DFT results

DFT (r2SCAN) gives Hg4SSe3 (space group P3m1, trigonal) (using the Cd4SSe3 cell parameters) an average nearest-neighbour interatomic distance of 2.616 Å and an avg. NN distance at the Hg site (4 neighbors) of 2.632 Å. DFT (PBE) predicts that Fe (space group I4/mmm) (+3.38% shear strain between [110] and [001]) has an average nearest-neighbour interatomic distance of 2.430 Å, a shortest bond length from Fe to its first coordination sphere of 2.430 Å and a maximum first-shell bond length around iron of 2.567 Å. DFT (PBE) predicts that Nb4CN3 (space group Pm, monoclinic) (biaxially strained by -1.5% in the (100) plane, cell otherwise fixed) has an average nearest-neighbour interatomic distance of 2.039 Å, a shortest bond length from C to its first coordination sphere of 2.160 Å and a maximum first-shell bond length around carbon of 2.512 Å. DFT (r2SCAN) predicts that In2GaScN4 (space group Pm, monoclinic) (using the In2GaAlN4 cell parameters) has an average nearest-neighbour interatomic distance of 1.994 Å and an avg. NN distance at the Sc site (4 neighbors) of 2.063 Å.